First-principles data

r²SCAN+U gives Ba3CoSn2O9 in P-3m1 a maximum local spin magnetic moment μ_spin within a sphere of 3.21 μ_B.
r²SCAN+rVV10 predicts that KHSO5·H2O in C2/c has an elastic stiffness C44 of 13.6 GPa, an elastic stiffness C55 of 11.3 GPa, an elastic stiffness C66 of 11.5 GPa, an elastic stiffness C15 of -1.1 GPa, an elastic stiffness C25 of -2.2 GPa and an elastic stiffness C35 of 6.7 GPa.
r²SCAN shifted to the HSE06 gap predicts that TiVCoAl in F-43m has a refractive index in the long-wavelength limit of 4.91, an ε_inf of 24.1, a RI at 589 nm of 6.81, an E_onset (direct absorption, α = 1/μm) of 1.09 eV, a calculated blueshift of the absorption onset from the bandgap of 0.41 eV and an E_onset (direct absorption, α = 10/μm) of 1.56 eV.
DFT (r2SCAN) gives Ta6Mo5Sn in Immm a 5d-projected electron count per Ta site in the occupied bands of 3.9, a DOS-weighted average of E − E_F over occupied Ta 5d states of -2.25 eV, a 4d-projected electron count per Mo site in the occupied bands of 5.3, a DOS-weighted average of E − E_F over occupied Mo 4d states of -2.11 eV, a 5s-projected electron count per Sn site in the occupied bands of 1.2 and a DOS-weighted average of E − E_F over occupied Sn 5s states of -8.84 eV.
DFT (r2SCAN) predicts that SrCa14Mg in P4/mmm has an average Bader volume of Sr of 34.4 Å3, an average Bader volume of Ca of 41.2 Å3 and an average Bader volume of Mg of 66.7 Å3.
hybrid DFT (HSE06) predicts that TlSn2VF8 in P-1 has a maximum absolute site-projected moment within V spheres of 1.54 μ_B.
DFT (r2SCAN) gives Mn2Pt3Cu in Pmmm a calculated VBM–CBM gap of 0.00 eV.
r²SCAN + spin-orbit coupling gives C7H6CuN5 in P21 an energy separation of the spin-split valence bands of 12 meV and an energy separation of the spin-split conduction bands of 1 meV.
r²SCAN+rVV10 gives BaRhAs in P213 a 5d-projected local density of states at the Fermi level per eV per barium atom of 0.17, a 4d-projected local density of states at the Fermi level per eV per rhodium atom of 0.31, a 4s-projected local density of states at the Fermi level per eV per arsenic atom of 0.011 and a 4p-projected local density of states at the Fermi level per eV per arsenic atom of 0.23.
DFT (r2SCAN) predicts that PdSn in P63/mmc has an interband contribution to ε_2 at 0.5 eV of 36, an interband contribution to ε_2 at 0.75 eV of 24, an interband contribution to ε_2 at 1 eV of 24, an interband contribution to ε_2 at 1.25 eV of 13, an interband contribution to ε_2 at 1.5 eV of 10 and an interband contribution to ε_2 at 2 eV of 13.
DFT (r2SCAN) predicts that BaSr2BiO6 in P21/c has a DOS at E_F of 0.28 per eV per atom.
DFT (r2SCAN) gives Ti4Co5Cu in P4/mmm a shear elastic modulus of 96.0 GPa, an elastic modulus of 241 GPa, a Poisson ratio of 0.26, a crystal density of 7.10 g cm⁻³, a modulus of hydrostatic compression of 164 GPa and an A_U of 0.06.